PtTiZn2 (space group F-43m, no. 216) / r²SCAN / net magnetization 0.00 μB per atom
Ca8Ti15SiO40 (space group Cm) / r2SCANh / net magnetization 0.00 μB per atom
Pr7ZrNi8Bi8 (space group F-43m) / HSE06 (remark: 4f moments left out) / net magnetization 0.00 μB per atom
Zn8RuTa7O28 (space group P1) / r²SCAN (remark: the magnetic order is undecided) / net magnetization 0.07 μB per atom